DFT results

GGA-PBEsol gives Ti₆IrBi in #200 a Poisson's ratio (Hill average) of 0.344, a longitudinal speed of sound in a polycrystal of 4.964 km/s, a transverse speed of sound in a polycrystal of 2.422 km/s and an elastic Debye temperature of 318.4 K.

r2SCAN+D3(BJ)-ATM predicts that C₈H₆Te₂ in #14 has a volume of 13.6 Å³/atom.

AM05 gives BaSrZr2O6 in Imm2 (+2% uniaxial strain along [100]) (remark: doubtful) a hole mass (harmonic mean over directions) of 2.418 m_e.

rVV10 gives C10H8Br2Cl2Bi2Pt in P-1 a density of states within about 0.4 eV of the Fermi level of 0.179 states/eV per atom.

PET-MAD-S 1.6 (machine-learned potential) gives Nb2V2Pt in Pm (Pm order with 55% unlike pairs) a bulk modulus of 178 GPa.

rVV10 gives CrCoTe in #63 (P = 4 GPa) a density of states within about 0.2 eV of the Fermi level of 0.585 states/eV per atom, a shear modulus (Hill average) of 51.53 GPa, a Young's modulus (Hill average) of 128.2 GPa and a Poisson's ratio (Hill average) of 0.244.

PBEsol+DMFT gives CaCo2Pb2 in I4/mmm a largest lasting moment of a d shell in the paramagnet of 0.333 μB, a largest instantaneous moment of a d shell of 1.464 μB and a mass enhancement of the quasiparticles of 1.575.

AM05 gives MnCoSn in #107 a net moment of 1.51 μB/atom. When MnCoSn (Ni2In type, P63/mmc) is measured, the saturation moment per atom is 0.7 μB.

GGA-PBEsol gives Tl₂PbBr₄ in #12 a mean electron mass of 0.26 m_e.

GGA-PBEsol predicts that Pb₃CdSe₂Te₂ in #166 (-1.5% (112̄0) biaxial strain) has a mean electron mass of 0.15 m_e.

rev-vdW-DF2 predicts that Hf2SnS2Se4 in P3m1 has an energy of formation of -1.10 eV/atom.

r²SCAN gives AuRhO2 in R-3m a hole mass (harmonic mean over directions) of 2.179 m_e.